Computed values

tetragonal lead titanate (P4mm, no. 99), H replacing O (1-fold site), 1 in 18
functional: HSE06
remark: doubtful: it relaxed to a cell whose proportions differ from the given one's by over 8%
theoretical widest gap near the Fermi level: 1.665 eV
theoretical gap between filled and empty levels: 1.665 eV
net spin moment of the cell: 1 μB
largest spin moment on one atom: 0.704 μB

CoPtNi$_2$Al$_4$ (I4/mmm, no. 139), Sn replacing Al, 1 in 16
functional: HSE06
density of states within about 0.4 eV of the Fermi level: 0.177 states/eV per atom
spin polarisation near the Fermi level: 11.29 %
net spin moment of the cell: 8.711 μB
largest spin moment on one atom: 1.655 μB

Ba5Sn2Bi (Fmmm), P substituting for Bi, 1 in 4
functional: HSE06
remark: doubtful: it includes the strain energy of another functional's geometry
substitution energy: 0.77 eV

ordered In$_{0.75}$Ga$_{0.25}$Te (Pmmm, no. 47), neutral Te interstitial, 32-atom cell
functional: LDA
density of states within about 0.4 eV of the Fermi level: 0.406 states/eV per atom